First-principles data

When a-Si<sub>26</sub>La<sub>14</sub>O<sub>34.2</sub>N<sub>25.8</sub> is calculated with r²SCAN (remark: a learned potential made the glass), the ε(0) is 15.0. We ran r2SCAN with HSE06's shift on amorphous germanium-arsenic-selenium (25 at.% Ge, 10 at.% As and 65 at.% Se) (remark: a learned potential made the glass) and found that its refractive index n at λ = 1550 nm is 2.500. When a-Sn<sub>25.8</sub>Zr<sub>3.8</sub>In<sub>3.1</sub>Zn<sub>1.7</sub>O<sub>65.6</sub> is calculated with r2SCAN with HSE06's shift (remark: a learned potential made the glass), the calculated Tauc band gap is 2.65 eV and the refractive index n at λ = 633 nm is 2.067. We ran HSE06 on a-Si<sub>29.6</sub>Sr<sub>5.6</sub>O<sub>64.8</sub> (remark: a learned potential made the glass) and found that its calculated band gap including tail states is 5.26 eV. We ran r2SCAN+rVV10 on a-Si<sub>26.5</sub>Sr<sub>10.3</sub>O<sub>63.2</sub> (remark: a learned potential made the glass) and found that its mass density is 2.982 g/cc, its E is 59.1 GPa, its avg. CN of cations is 4.72, its average distance between bonded atoms is 2.006 angstrom and its formation energy is -3.09 eV atom⁻¹. We ran r²SCAN on amorphous Ge44S39Te17 (remark: a learned potential made the glass) and found that its ε(0) is 16.9. We ran r²SCAN on a-Zn<sub>26.9</sub>Si<sub>6.9</sub>W<sub>4.5</sub>Sn<sub>2.4</sub>O<sub>59.2</sub> (remark: a learned potential made the glass) and found that its ε(0) is 11.9. When amorphous germanium-arsenic-selenium (11 at.% Ge, 13 at.% As and 76 at.% Se) is calculated with r2SCAN+rVV10 (remark: a learned potential made the glass), the mass density is 4.239 g/cc, the E is 13.0 GPa, the average CN is 2.35, the average distance between bonded atoms is 2.387 angstrom and the formation energy is -0.0572 eV atom⁻¹.